Calculated properties

formula & system & theory & remark & result \\
\hline
Ir(111) with a quarter monolayer of O adsorbed at fcc hollows in a (2×2) pattern & Sn atom (bonded to 4 Cl, and to Ir of the surface) of intact adsorbed SnCl4, adsorbed at an areal density of 0.98/nm² & r2SCAN ΔSCF on r2SCAN+rVV10 geometries & not checked against measurements; at best metastable, as a reacted form is lower & shift in Sn 3d5/2 core ionisation energy (binding energy plus adsorbate-free surface work function) relative to tin attached to 4 Cl in SnCl₄ gas -3.45 eV; initial-state Sn 3d5/2 binding energy shift (vs. Sn bound to 4 Cl in gaseous SnCl₄, work function of the adsorbate-free surface added) -0.71 eV; final-state (FS) term of the Sn 3d5/2 CLS (ref. Sn bound to 4 Cl in SnCl₄ gas, adsorbate-free surface WF added) -2.74 eV \\
hydroxylated monoclinic HfO₂ (001) facet with 7.6 μ-OH groups per nm² & Sn atom (in C8H25N4Sn; bonded to 4 N, and to 2 O of the surface) of reacted Sn(NMe2)4 (turned into C8H25N4Sn (with H from the slab, on Hf and O)), adsorbed at an areal density of 0.95/nm² & r2SCAN ΔSCF on r2SCAN+rVV10 geometries & not checked against measurements; other products may be lower & core-level Sn 3d5/2 binding-energy shift relative to Sn bonded to 4 N in gaseous Sn(NMe2)4 0.15 eV; initial-state part of the Sn 3d5/2 shift (relative to Sn bonded to 4 N in gaseous Sn(NMe2)4) 1.15 eV; final-state (screening) part of the Sn 3d5/2 shift (relative to Sn bonded to 4 N in gaseous Sn(NMe2)4) -1.00 eV \\
GaN(101̄0) (clean surface) & Sn atom (bonded to 4 N, and to N of the surface) of intact adsorbed Sn(NMe2)4, adsorbed at an areal density of 1.01/nm² & PBEsol ΔSCF on r2SCAN+rVV10 geometries & not checked against measurements & core-level Sn 3d5/2 binding-energy shift relative to Sn bonded to 4 N in gaseous Sn(NMe2)4 -0.04 eV \\